According to r2SCAN, Pt3Mg [Cmmm] has a states at the Fermi level per eV per atom of its element (Pt 5d) of 0.82.

According to r2SCAN, MgCu6Zn5 [Cmmm] has a states at the Fermi level per eV per atom of its element (Cu 3d) of 0.063 and a states at the Fermi level per eV per atom of its element (Zn 3d) of 0.006.

According to r2SCAN, AuAg2Ca5 [I4/mcm] has a states at the Fermi level per eV per atom of its element (Ca 3d) of 0.55, a states at the Fermi level per eV per atom of its element (Ag 4d) of 0.030 and a states at the Fermi level per eV per atom of its element (Au 5d) of 0.043.

At the r2SCAN level, InVTiC [P-6m2] shows a states at the Fermi level per eV per atom of its element (Ti 3d) of 0.55, a states at the Fermi level per eV per atom of its element (V 3d) of 0.89, a states at the Fermi level per eV per atom of its element (In 5s) of 0.014, a states at the Fermi level per eV per atom of its element (In 5p) of 0.11 and a states at the Fermi level per eV per atom of its element (C 2p) of 0.032.

At the r2SCAN level, Ga6Pd4Sr [P-6m2] shows a states at the Fermi level per eV per atom of its element (Sr 4d) of 0.28, a states at the Fermi level per eV per atom of its element (Pd 4d) of 0.20, a states at the Fermi level per eV per atom of its element (Ga 4s) of 0.078 and a states at the Fermi level per eV per atom of its element (Ga 4p) of 0.26.

At the r2SCAN level, NiDySi2 [Cmcm] shows a states at the Fermi level per eV per atom of its element (Dy 5d) of 0.48, a states at the Fermi level per eV per atom of its element (Ni 3d) of 0.32 and a states at the Fermi level per eV per atom of its element (Si 3p) of 0.19.

According to r2SCAN, Nb6Ru2Al [C2/m] has a states at the Fermi level per eV per atom of its element (Nb 4d) of 0.54, a states at the Fermi level per eV per atom of its element (Ru 4d) of 0.38 and a states at the Fermi level per eV per atom of its element (Al 3p) of 0.22.

At the r2SCAN level, Ir2RuV [P4/mmm] shows a states at the Fermi level per eV per atom of its element (V 3d) of 0.44, a states at the Fermi level per eV per atom of its element (Ru 4d) of 0.90 and a states at the Fermi level per eV per atom of its element (Ir 5d) of 0.55.

According to r2SCAN+rVV10, HfBaSe3 [P63/mmc] has a states at the Fermi level per eV per atom of its element (Ba 5d) of 0.001, a states at the Fermi level per eV per atom of its element (Hf 5d) of 0.011 and a states at the Fermi level per eV per atom of its element (Se 4p) of 0.023.

According to r2SCAN, YCm4N5 [I4/m] has a states at the Fermi level per eV per atom of its element (Y 4d) of 0.052, a states at the Fermi level per eV per atom of its element (Cm 6d) of 0.054, a states at the Fermi level per eV per atom of its element (Cm 5f) of 0.036 and a states at the Fermi level per eV per atom of its element (N 2p) of 0.071.

At the r2SCAN level, ZnAuHf2 [P4/mmm] shows a states at the Fermi level per eV per atom of its element (Hf 5d) of 0.92, a states at the Fermi level per eV per atom of its element (Au 5d) of 0.13 and a states at the Fermi level per eV per atom of its element (Zn 3d) of 0.013.

According to r2SCAN, SnRh2Ca2 [C2/c] has a states at the Fermi level per eV per atom of its element (Ca 3d) of 0.15, a states at the Fermi level per eV per atom of its element (Rh 4d) of 0.48, a states at the Fermi level per eV per atom of its element (Sn 5s) of 0.044 and a states at the Fermi level per eV per atom of its element (Sn 5p) of 0.48.

At the r2SCAN level, Sn2GaAu4Sb [P2/m] shows a states at the Fermi level per eV per atom of its element (Sb 5p) of 0.69.

According to r2SCAN, Ir2Y2La3 [C2/m] has a states at the Fermi level per eV per atom of its element (La 5d) of 0.87, a states at the Fermi level per eV per atom of its element (La 4f) of 0.094, a states at the Fermi level per eV per atom of its element (Y 4d) of 0.82 and a states at the Fermi level per eV per atom of its element (Ir 5d) of 0.17.

According to r2SCAN, ScY9La2 [P4/mmm] has a states at the Fermi level per eV per atom of its element (La 5d) of 0.67, a states at the Fermi level per eV per atom of its element (La 4f) of 0.081, a states at the Fermi level per eV per atom of its element (Y 4d) of 0.76 and a states at the Fermi level per eV per atom of its element (Sc 3d) of 0.70.

At the r2SCAN level, GaZn5Pt6 [Immm] shows a states at the Fermi level per eV per atom of its element (Pt 5d) of 0.13, a states at the Fermi level per eV per atom of its element (Zn 3d) of 0.007, a states at the Fermi level per eV per atom of its element (Ga 4s) of 0.059 and a states at the Fermi level per eV per atom of its element (Ga 4p) of 0.23.